Simulation summary

| Formula | Symmetry | Case | Theory | Remark | Principal ²⁵Mg hyperfine value (smallest in size) [MHz] | Principal ²⁵Mg hyperfine value (middle in size) [MHz] | Principal ²⁵Mg hyperfine value (largest in size) [MHz] |
|---|---|---|---|---|---|---|---|
| MgO | Fm-3m | vacancy of O next to a vacancy of O, charge +1, spin 1/2, about D2h symmetry, nucleus: Mg with 4 O at 2.05 to 2.11 Å, 3.03 Å from the atom with the most spin, mean of 2 alike | HSE06 hybrid DFT | the isotropic part lacks core polarization | 13.3 | 17.0 | 18.6 |